Simulation summary

| Formula | Space group | Case | Functional | E_surf [J m⁻²] |
|---|---|---|---|---|
| Cs4TeHI(100) slab | I4mm | 14.1 Å film | r2SCAN meta-GGA | 0.19 |